First-principles data

Calculations on Mn on Si's site in Ni3Si (Pm-3m) with r2SCAN (remark: not checked against measurements) yield a solution energy of Mn relative to bulk Mn and bulk Si of 1.39 eV.